compound & symmetry & case & method & remark & result & experiment \\
\hline
In$_3$GaAs$_2$Sb$_2$ & Pm, No. 6 & neutral In vacancy (V$_{In}$) (site 2 of 3), vs. pure elements, 32 atoms/cell & PBEsol & - & E$_f$ 1.39 eV & - \\
Rh$_2$Co$_2$NiPtAl$_6$ & Imm2, No. 44 & - & WC & - & mean density of states in a window of roughly ±0.4 eV centred on E$_F$ 0.479 states/eV per atom; DOS spin polarization near E$_F$ 3.71 %; maximum atom-resolved spin moment 0.686 μ_B & - \\
rock-salt HfC & Fm-3m, No. 225 & Nb substituting for Hf (Nb$_{Hf}$), 12.5% Nb-doped & LDA & - & lattice parameter along the a axis 4.557 Å; average distance from the dopant site to its 6 nearest neighbors 2.252 Å; relative change in mean atomic volume -1.365 % & - \\
TaW$_3$S$_8$ & P-6m2, No. 187 & Sb substituting for S (Sb$_{S}$) (site 1 of 4), 4.17% Sb-doped & LDA & doubtful & mean density of states in a window of roughly ±0.4 eV centred on E$_F$ 0.290 states/eV per atom & - \\
D022 TaAl$_3$(100) surface & - & 7.7 Å slab & RPBE & - & mean density of states in a window of roughly ±0.2 eV centred on E$_F$ 0.507 states/eV per atom & - \\
Co & - & (0001)-cut slab, ca. 14 Å thick, outermost cobalt exchanged for iron & vdW-DF-C09 & - & calculated electronic band gap 0.00 eV & - \\
InGaO$_3$ & Cm, No. 8 & - & PBE0@PBE & - & calculated largest energy gap near the Fermi level 3.753 eV; calculated energy gap between occupied and unoccupied states 3.753 eV & InGaO3 (β-Ga2O3 type, C2/m): band gap 3.3 eV (approximate) \\
PbSn2O3 & P4/nmm & In substituting for Sn (site 2 of 2), 1 in 8 & PBEsol & doubtful & net spin magnetization integrated over the cell 0.355 μ_B; maximum atom-resolved spin moment 0.108 μ_B & - \\
Ru$_3$Sb(111) surface & Pm-3m, No. 221 & 6.8 Å slab & RPBE & - & work function φ 4.10 eV & - \\
delta-WN(11-20) surface & - & 5.7 Å slab & r2SCAN & - & work function φ 4.60 eV & WN (phase not stated): work function 5 eV (capacitor top electrode material) \\
CdTiH3F3 & Pmmm & O substituting for F (1-fold site), 8.33% O & PBEsol & doubtful: the run may have ended in a false, metastable or unconverged electronic or spin state & mean density of states in a window of roughly ±0.4 eV centred on E$_F$ 0.123 states/eV per atom; DOS spin polarization near E$_F$ 25.56 %; net spin magnetization integrated over the cell 0.651 μ_B; maximum atom-resolved spin moment 0.285 μ_B & - \\
BiS$_2$(001) surface & C2/m, No. 12 & 13.2 Å slab & TPSS & - & E$_{vac}$ − E$_{CBM}$ 3.66 eV & - \\
GaAl$_2$P$_3$(11-20) surface & P3m1, No. 156 & 3.9 Å slab & PBE & - & calculated electronic band gap 2.11 eV & - \\
TiP$_2$S$_6$ & Fdd2, No. 43 & neutral Ti vacancy (V$_{Ti}$), vs. pure elements, 36 atoms/cell & SCAN & doubtful: it includes the strain energy of another functional's geometry & E$_f$ 7.45 eV & - \\
InGaP2 & P3m1 & Mg substituting for In (site 1 of 2), 1 in 8 & PBEsol & doubtful & substitutional energy 0.10 eV & - \\
CoPtGeSi & P2$_1$, No. 4 & - & MACE-MPA-0 (machine-learned potential) & without LO-TO splitting & highest-frequency Γ mode without LO–TO splitting 363 cm⁻¹ & - \\
Ca$_2$Mg$_3$In & R-3m, No. 166 & Au substituting for Mg (Au$_{Mg}$), substituted fraction x = 1/12 & PBEsol & - & substitutional energy -1.12 eV & - \\
Hf$_2$CSn MAX phase & - & neutral Hf vacancy (V$_{Hf}$), 32 atoms/cell & r2SCAN & - & mean density of states in a window of roughly ±0.4 eV centred on E$_F$ 0.288 states/eV per atom & - \\
LiAu$_3$(111) surface & Pm-3m, No. 221 & 6.9 Å slab & RPBE+D3 & doubtful: it includes the strain energy of another functional's geometry & specific surface energy 1.46 J m-2 & - \\
Cs$_2$O & R-3m, No. 166 & - & HSE06@PBE & - & calculated electronic band gap 1.79 eV & band gap 2.0 eV (n-type) \\
Au$_2$S & Pn-3m, No. 224 & Pb substituting for Au (Pb$_{Au}$), substituted fraction x = 1/16 & PBE+D3 & doubtful: the cells may differ in a second way, such as a distortion that only some of them made, so their differences needn't come from the stated change & calculated largest energy gap near the Fermi level 1.282 eV & - \\
α-SnSe & Pnma, No. 62 & free-standing 2D crystal, 1L nanosheet & rev-vdW-DF2 & doubtful & cleavage energy E$_{cl}$ 0.49 J m-2 & - \\
ordered InSe$_{0.5}$S$_{0.5}$ & - & Cl substituting for Se (Cl$_{Se}$) in a sheet, substituted fraction x = 1/9 & PBEsol & doubtful & net spin magnetization integrated over the cell 0.488 μ_B; maximum atom-resolved spin moment 0.044 μ_B & - \\
Na2Ti2Sb2O & I4/mmm & neutral Na-on-Ti antisite, 35-atom cell & LDA & - & mean density of states in a window of roughly ±0.4 eV centred on E$_F$ 0.411 states/eV per atom & - \\
ordered Ga$_{0.5}$In$_{1.5}$O$_3$ & R3, No. 146 & - & PBEsol & - & low-frequency dielectric constant 13.8 & - \\
baddeleyite-type NbNO(001) surface & - & 10.2 Å slab & PBE & - & E$_{vac}$ − E$_{CBM}$ 5.20 eV & - \\
IrTe$_2$ & C2/m, No. 12 & - & LDA & - & mean density of states in a window of roughly ±0.4 eV centred on E$_F$ 0.279 states/eV per atom & - \\
Ag3Au2InSn2 & Pm & - & PBEsol & - & lattice parameter along the a axis 5.615 Å; b-axis length 4.192 Å; unit cell dimension c 6.896 Å; lattice parameter β (conventional cell) 99.52 deg & - \\
half-Heusler LiZnAs & F-43m, No. 216 & - & PBEsol & - & V/N 17.0 Å³/atom & - \\
InGaAlBSb4 & Cm & (010) surface, 8.5 Å film & r2SCAN & - & ionization potential (IP) 5.00 eV & - \\
In2PBr & Pmn21 & - & RPBE & - & effective mass of electrons 0.38 m_e & - \\
MgHgZn$_2$O$_4$ & P3m1, No. 156 & - & PBE & - & V/N 13.6 Å³/atom & - \\